r2SCAN gives HfMgLi2O4 (P-4m2) a formation energy from the elements of -2.99 eV atom⁻¹.

r2SCAN gives Cs10P2Te3 (Cmmm) a magnetic moment per atom of 0.00 μB/atom.

r2SCAN gives Ag6Ba12Na (100) (Im-3) a work function φ of 2.47 eV.

r2SCAN gives Al5ZnIr6 (P-3m1) a magnetic moment per atom of 0.00 μB/atom.